| Formula | Space group | expt. | Theory | Result |
|---|---|---|---|---|
| Zr₃Ga | Pm3̄m, No. 221 | - | r²SCAN | theoretical energy gap 0.00 eV |
| α-SnSe | Pnma | formation enthalpy -21.7 kcal/mol, or -0.471 eV/atom (298 K, hot-zone calorimetry) | r²SCAN+rVV10 | E_f -0.48 eV per atom |
| Ta₈Nb | I4/mmm, No. 139 | - | r²SCAN | spectral bandwidth of optical hyperbolicity 0.00 eV; CIELAB chroma 11; perceptual lightness L* 69; a* (redness/greenness) 10; b* color value (+ yellow, − blue) -4; lowest plasma energy E_p over electric-field directions 7.82 eV |
| Sr₂Mg₂Rh | P2₁/m, No. 11 | - | r²SCAN, for the best-conducting or the mean polarisation | lowest plasmon energy (best-conducting or mean polarization) 7.28 eV |
| LuNiPb | F4̄3m, No. 216 | - | anisotropic Eliashberg theory in PBEsol | superconducting critical temperature T_c (anisotropic Migdal–Eliashberg) 1.5 K |
| Li₃AgH₂ | P3̄m1, No. 164 | - | r²SCAN | lowest plasma energy E_p over electric-field directions 2.03 eV; α_sol (flat surface) 43 %; plasma frequency anisotropy ω_p,mid/ω_p,max along the principal axes 1 |
| Y₂B₃C₅ | Amm2, No. 38 | - | linear response in r²SCAN | EPC constant λ calculated with r2SCAN 0.76 |
| YNiGa₄ | Cmcm, No. 63 | - | phonons alone in r²SCAN, at 300 K | r2SCAN electron mean free path at 300 K 8.0 nm |